Simulation summary

As measured, TlAsS2 (lorandite, P21/c) has a density of 5.53 g/cm³ (calculated from cell, X-ray). With HSE06, we obtain for TlAsS2 (space group R3m) a density of 6.106 g/cm³, a mean distance to the nearest neighbour of 2.669 Å, a lattice constant a of 3.741 Å, a lattice constant c of 23.11 Å and a mean distance from the S site to its 3 nearest neighbours of 2.584 Å.
Calculations on the Ca-Os-Al compound CaOs2Al3 (space group P4/mmm) with r2SCAN+rVV10 (remark: doubtful: it includes the strain energy of another functional's geometry) yield an energy of formation of -0.3 eV per atom.
Calculations on the scandium aluminum oxide Sc3AlO6 (space group R-3) with PBEsol yield an energy of formation of -3.5 eV per atom.
Calculations on Li3Au4Zn (space group P4/mmm) with r2SCAN yield a volume of 15 Å³ per atom.
With MACE-MPA-0 (machine-learned potential), we obtain for the Rh-Pt compound RhPt5 (space group Cmmm) (+1.5% biaxial strain parallel to (010)) (remark: without LO-TO splitting) a top optical phonon of 183 cm⁻¹.
Calculations on PbSiS4 (space group I-4) with mTASK yield a mean electron mass of 0.75 electron masses.
With r2SCAN, we obtain for Sc2MoZn5 (space group I4mm) a density of states within about 0.2 eV of the Fermi level of 0.673 states/eV per atom.
Calculations on W3Te4 (space group P63/m) (+3% uniaxial strain along [1-100], other dimensions held) with PBEsol yield a lowest optical phonon at the zone centre (negative if imaginary) of 44.37 cm⁻¹.